According to r2SCAN, Pt₂Pd₂Se [Cmcm, #63] has a volume of 17.8 Å³ per atom.